HSE06 hybrid DFT gives O substituting for B in Co20Al3B6 (space group Fm-3m) (1 in 6) (remark: doubtful: it includes the strain energy of another functional's geometry) a ΔE_sub of -1.05 eV.
r2SCAN meta-GGA predicts that In substituting for Au in LaAuBi (space group P63/mmc) (1 in 12) has a ΔE_sub of 1.47 eV.
r2SCAN+rVV10 gives Co replacing B in cubic boron arsenide (space group No. 216) (site fraction 1/27) a ΔE_sub of 2.00 eV.
r2SCAN+D3(BJ) predicts that W replacing vanadium in NaCaVO₄ (space group No. 63) (site fraction 1/4) has a ΔE_sub of 2.98 eV.
DFT (PBEsol) predicts that In substituting for Hg in MgHg2S3 (space group Imm2) (1 in 10) has a ΔE_sub of -0.34 eV.
DFT (PBEsol) predicts that P replacing Se in MgAl₂Se₄ (space group No. 111) (site fraction 1/16) has a ΔE_sub of 2.01 eV.
HSE06 hybrid DFT gives Na substituting for Ta in Ta3Sn (space group Pm-3n) (1 in 24) (remark: doubtful: it includes the strain energy of another functional's geometry) a ΔE_sub of 2.51 eV.
HSE06 hybrid DFT gives Sb replacing As (site 2 of 2) in Sc₅As₄Se (space group No. 12) (site fraction 1/12) a ΔE_sub of 1.30 eV.
HSE06 hybrid DFT gives N substituting for O (site 6 of 7) in Zn2SeMoO7 (space group P21) (1 in 28) a ΔE_sub of 5.04 eV.
PBEsol+D3(BJ) gives Pb replacing Mg (12-fold site) in SrMg₆Zn₄ (space group No. 187) (site fraction 1/18) (remark: doubtful: it includes the strain energy of another functional's geometry) a ΔE_sub of 0.02 eV.
HSE06 hybrid DFT predicts that S replacing Cl in SrO₆Cl₂ (space group No. 43) (site fraction 1/8) (remark: doubtful: it includes the strain energy of another functional's geometry) has a ΔE_sub of -4.05 eV.
MS-PBEl predicts that Zn replacing Pt in Ru₂PtCuAl₂ (space group No. 123) (site fraction 1/4) has a ΔE_sub of 1.68 eV.
r2SCAN+SOC predicts that Zr replacing Sr in SrNiSn₃ (space group No. 107) (site fraction 1/5) (remark: doubtful: it includes the strain energy of another functional's geometry) has a ΔE_sub of 2.31 eV.
r2SCAN meta-GGA predicts that Ge substituting for Si in Au4Si (space group C2221) (1 in 6) has a ΔE_sub of 0.44 eV.
vdW-DF2 predicts that Cd replacing Zn in rock salt zinc oxide (space group No. 225) (site fraction 1/16) (remark: doubtful: it includes the strain energy of another functional's geometry) has a ΔE_sub of 0.96 eV.
r2SCAN meta-GGA predicts that Mg replacing Ca in CaTi₂O₄ (space group No. 63) (site fraction 1/6) has a ΔE_sub of 1.48 eV.
PET-OMat-S (machine-learned potential) predicts that Hg replacing In in In₄AlAs₅ (space group No. 82) (site fraction 1/16) has a ΔE_sub of 1.01 eV.
HSE06 hybrid DFT gives P substituting for Se (next to 1 Rh and 2 Sb) in a sheet of RhSbSe4 (1 in 24) (remark: doubtful: it includes the strain energy of another functional's geometry) a ΔE_sub of 1.60 eV.
PET-OMAD-S (machine-learned potential) gives Zn replacing Ga in Ti₁₀Ga₆C (space group No. 162) (site fraction 1/18) a ΔE_sub of 0.98 eV.
SevenNet-l3i5 (machine-learned potential) predicts that Na replacing Li in K₂LiSb (space group No. 63) (site fraction 1/8) has a ΔE_sub of 0.33 eV.
r2SCAN+SOC predicts that Mg replacing Sn in Ti₄C₂GeSn (space group No. 187) (site fraction 1/4) (remark: doubtful) has a ΔE_sub of 0.27 eV.
r2SCAN meta-GGA predicts that Lu replacing Ba (8-fold site) in tribarium silicate (space group No. 140) (site fraction 1/12) has a ΔE_sub of 1.30 eV.
DFT-LDA gives Be replacing Cr (12-fold site) in Cr₂₃C₆ (space group No. 225) (site fraction 1/23) (remark: doubtful: it includes the strain energy of another functional's geometry) a ΔE_sub of -0.87 eV.
r2SCAN meta-GGA gives Cd substituting for Au (4-fold site) in La2PdAu3Ge4 (space group C222) (1 in 9) (remark: doubtful: it includes the strain energy of another functional's geometry) a ΔE_sub of 0.53 eV.
MACE-MPA-0 (machine-learned potential) gives Zn replacing In in Sc₂InC (space group No. 166) (site fraction 1/7) a ΔE_sub of 0.62 eV.
N12 gives Bi replacing Ge in chalcopyrite zinc germanium arsenide (site fraction 1/8) a ΔE_sub of 1.25 eV.
r2SCAN meta-GGA predicts that Mg replacing Co in orthorhombic cobalt diselenide (site fraction 1/8) has a ΔE_sub of -1.06 eV.
optB88-vdW gives W replacing Sn in RuSn₂ (space group No. 140) (site fraction 1/16) (remark: doubtful: it includes the strain energy of another functional's geometry) a ΔE_sub of 1.56 eV.
r2SCAN meta-GGA gives P replacing In in chalcopyrite silver indium telluride (site fraction 1/8) a ΔE_sub of 2.68 eV.
PET-OMAD-S (machine-learned potential) gives Lu replacing Y in MgYAu₄Zn₂ (space group No. 166) (site fraction 1/4) a ΔE_sub of 0.41 eV.
HSE06 hybrid DFT predicts that As substituting for Te (site 1 of 3) in MgCd5Te6 (space group P-4m2) (1 in 12) (remark: doubtful: it includes the strain energy of another functional's geometry) has a ΔE_sub of 2.00 eV.
HSE06 hybrid DFT predicts that Hg replacing Ag (5-fold site) in silver hydrogen phosphate (space group No. 151) (site fraction 1/6) has a ΔE_sub of 0.87 eV.